DFT results

Mo(110)/amorphous Al2O3/Mo(110) with an excess of 6.2 O atoms nm⁻², Mo atom (bonded to 1 O at 2.08 Å, 1 H at 2.13 Å and 6 Mo at 2.58 to 3.20 Å; bonded to the added H; in the electrode's outer plane) at H on O's site (1.0 Å outside the electrode's outer plane) in a stack
functional: PBEsol ΔSCF on r2SCAN geometries
remark: atoms' shifts narrowly missed their lab check; one small model of the interface; the stack has a lower, rebuilt form
Mo 3d BE shift vs. the same atom without the defect: -0.21 eV
initial-state contribution to the Mo 3d core-level shift relative to the same atom without the defect: -0.24 eV
Mo 3d ΔBE, final-state part (with defect minus without, same atom): 0.03 eV